{"formula": "Al4P3As", "sg": "P-4m2", "case": "Si at the Al position (next to 4 P), 1/16 substitution", "xc": "HSE", "remark": "doubtful: it includes the strain energy of another functional's geometry", "ΔE_sub [eV]": 2.14}
{"formula": "MgCdSSe(110) slab", "sg": "Pmn2_1", "case": "10.8 Å slab", "xc": "r2SCAN+D3(BJ)", "ionization potential (IP) [eV]": 6.29}
{"formula": "SnGe14C", "sg": "P3m1", "xc": "GGA-PBEsol", "average DOS within approximately ±0.4 eV of the Fermi level [states/eV per atom]": 0.107}
{"formula": "Y4CoPd(001) slab", "sg": "C2/c", "case": "5.1 Å slab", "xc": "r2SCAN+rVV10", "average DOS within approximately ±0.2 eV of the Fermi level [states/eV per atom]": 0.786}
{"formula": "Au2AgIn2", "sg": "Pmmn", "case": "neutral In self-interstitial, 30-atom supercell, referenced to the pure elements", "xc": "BEEF-vdW", "remark": "doubtful: it includes the strain energy of another functional's geometry", "E_f [eV]": 1.16}
{"formula": "orthorhombic LaTaO4", "case": "Cu at the Ta position, 1/4 substitution", "xc": "GGA-PBEsol", "ΔE_sub [eV]": 11.54}
{"formula": "HfFe4Ge6", "sg": "I-42m", "xc": "HISS", "me* [m_e]": 0.97}
{"formula": "hexagonal InGaO3", "sg": "P6_3/mmc", "case": "P at the Ga position, P doping level: 25%", "xc": "GGA-PBEsol", "calculated electronic gap between occupied and empty levels [eV]": 0.000}
{"formula": "MgZnSe2", "sg": "Pm", "xc": "r²SCAN", "me* [m_e]": 0.17}
{"formula": "HfPt2Cu(100) slab", "sg": "I4/mmm", "case": "4.0 Å slab", "xc": "GGA-PBEsol", "surface energy per unit area [J/m²]": 2.38}
{"formula": "Ba5Mg(100) slab", "sg": "C2/m", "case": "13.6 Å slab", "xc": "HSE", "remark": "doubtful: it includes the strain energy of another functional's geometry", "surface energy per unit area [J/m²]": 0.30}
{"formula": "VPt3S4Se4", "case": "In substituting for Pt (next to 3 S and 3 Se) in a sheet, 1 in 9", "xc": "HSE", "calculated largest energy gap near the Fermi level [eV]": 0.693, "calculated electronic gap between occupied and empty levels [eV]": 0.693, "M_tot per cell [Bohr magnetons]": 2, "maximum site-projected spin moment [Bohr magnetons]": 1.179}
{"formula": "Cs2KRhCl6", "sg": "Fm-3m", "case": "Ba at the K position, 1/4 substitution", "xc": "GGA-PBEsol", "calculated largest energy gap near the Fermi level [eV]": 1.320, "calculated electronic gap between occupied and empty levels [eV]": 0.000}
{"formula": "Y2Pd2Au(100) slab", "sg": "P4/mbm", "case": "14.8 Å slab", "xc": "HSE", "calculated energy gap [eV]": 0.00}
{"formula": "Ti3IrO", "sg": "I4/mcm", "case": "neutral O monovacancy, cell size N_atoms = 30", "xc": "optPBE-vdW", "average DOS within approximately ±0.4 eV of the Fermi level [states/eV per atom]": 0.885}
{"formula": "Ta3NbP4(100) slab", "sg": "Imm2", "case": "8.2 Å slab", "xc": "HSEsol", "calculated energy gap [eV]": 0.00}